DFT results

IrGa2 (P-62m), V_Ga⁰ (12-fold site), 27 atoms per supercell by PBEsol → density of states within about 0.4 eV of the Fermi energy 0.335 states/eV per atom
Ga3Al5P8 (R3m), Pb_Ga (site 1 of 3), 1 out of 9 by LDA → calculated largest gap near E_F 0.959 eV, calculated ε(lowest unoccupied) − ε(highest occupied) 0.000 eV
Mg3Ag4Al (I4/mmm) by rev-vdW-DF2 → E_f -0.2 eV atom⁻¹
GdPtP (P-6m2) by PBEsol+SOC → net magnetic moment μ 2.3 μ_B/atom